First-principles data

Calculations on GeSi3 (P3m1) with PBE yield a calculated smallest direct gap of 0.629 eV. Calculations on CuScCl4 (P2/m) with PBE+D3(BJ) yield an average distance from the Sc site to its 6 nearest neighbors of 2.500 angstrom. When MgF2 (P42/mnm) at ambient pressure is measured, the band gap is 12.0 eV. Calculations on tetragonal magnesium fluoride (at 10 GPa) with GLLB-SC yield a calculated band gap of 13.3 eV. With PBEsol, we obtain for Nb2AsP (Imm2) (-1.5% biaxial strain in the (001) plane) a DOS within ~0.2 eV of EF of 0.186 states/eV per atom, a strain energy per atom of 8.488 meV atom⁻¹ and an average in-plane stress (tensile positive) of -5.401 GPa. With PBEsol, we obtain for Y2ScInN4 (C2/m) a formation energy from the elements of -1.4 eV per atom. Calculations on KSr2AsCl2 (P-6m2) with PBE+D3(BJ) yield an elastic stiffness constant C13 of 12.26 GPa, an elastic stiffness constant C33 of 58.29 GPa, an elastic stiffness constant C44 of 11.78 GPa, a Poisson's ratio (Voigt–Reuss–Hill average) of 0.289, a longitudinal acoustic velocity (polycrystalline average) of 3.858 km/s and a polycrystalline transverse sound velocity of 2.102 km/s. Calculations on HgSnSeTe (P4/mmm) with PET-OMat-S (machine-learned potential) yield a mean atomic volume of 29 Å3/atom. Calculations on NbMo (Cmm2) with r2SCAN yield an a of 3.214 angstrom, a length of lattice vector b of 4.584 angstrom, a unit-cell edge length c of 13.61 angstrom, a crystallographic density Dx of 9.388 g/cm3, a mean nearest-neighbour (NN) spacing of 2.742 angstrom and a shortest bond length from Mo to its first coordination sphere of 2.685 angstrom. With r2SCAN, we obtain for Y4AgHg2In (R-3m) (+2.25% shear strain between [0001] and [11-20]) a mean nearest-neighbour (NN) spacing of 3.146 angstrom, a shortest bond length from Ag to its first coordination sphere of 3.144 angstrom and a longest center-to-vertex distance in the Ag coordination polyhedron of 3.205 angstrom. With r2SCAN, we obtain for alpha-gallium a DOS within ~0.2 eV of EF of 0.183 states/eV per atom. With SevenNet-l3i5 (machine-learned potential), we obtain for W2IrNi (Pmmm) (remark: doubtful: it relaxed to a cell whose proportions differ from the given one's by over 8%; without LO-TO splitting) a highest Γ-point phonon frequency of 212 cm⁻¹. With PBE+D3(BJ), we obtain for a free-standing 2D crystal of SnBrI a harmonic mean of the directional hole effective masses of 1.166 m0. When ZnSe (P63mc) is measured, the band gap is 2.8 eV (wurtzite, 0 K, direct). Calculations on wurtzite zinc selenide with BLYP yield a calculated band gap of 1.3 eV. With PBEsol, we obtain for BPO4 (P1) a longest center-to-vertex distance in the O coordination polyhedron of 1.648 angstrom. Measurements on AlP (F-43m) find a zone-centre TO phonon of 13.2 THz, or 440.3 cm⁻¹. Calculations on zinc-blende aluminum phosphide with GFN1-xTB (tight binding) (remark: without LO-TO splitting) yield a highest Γ-point phonon frequency of 370 cm⁻¹. With AM05, we obtain for PtCoGeSi (Pmc21) (-4.5% uniaxial strain along [100], other dimensions held) a DOS within ~0.2 eV of EF of 0.287 states/eV per atom. With LDA, we obtain for Cd3SeTe2 (P3m1) (at 1.5 GPa) a lowest optical phonon frequency at Γ (imaginary shown as negative) of 24.85 cm⁻¹. Calculations on InVS2Se2 (Cm) (+0.75% uniaxial strain along [001]) with LDA yield a DOS within ~0.2 eV of EF of 0.323 states/eV per atom, a spin polarization near EF of 55.32 % and a maximum atom-resolved spin moment of 2.018 Bohr magnetons. Calculations on BaSrSi4 (P2/m) (+1.5% biaxial strain in the (010) plane) with PBEsol yield a mean atomic volume of 24 Å3/atom. As measured, unstrained ZrO2 (tetragonal, P42/nmc) has a band gap of 5.8 eV. Calculations on zirconia (ZrO2) (P42/nmc) (-3.6% biaxial strain in the (110) plane, other dimensions held) with PBE yield a calculated band gap of 3.9 eV. Calculations on FeCo6Pt7 (P4/mmm) (at 2.5 GPa) with PBE yield a ΔV/V of -1.111 %. Calculations on copper metavanadate (CuV2O6) (C2/m) with BLYP (remark: doubtful) yield a harmonic mean of the directional hole effective masses of 1.990 m0. With PET-MAD-S 1.6 (machine-learned potential), we obtain for Sr6GeN2S (P4/mmm) a bulk modulus B of 49 GPa. With MACE-MPA-0 (machine-learned potential), we obtain for Mn2GaAl2Ge (P4mm) an elastic stiffness constant C44 of 34.36 GPa.